rhombohedral antimony selenide by PET-OMat-S+D3(BJ) (machine-learned potential) → elastic constant C44 24.09 GPa
CdMgSn<sub>2</sub>O<sub>6</sub> (R3, no. 146), +1.2% biaxial strain in the (11-20) plane by MACE-MPA-0 (machine-learned potential) → volume 13 Å³ per atom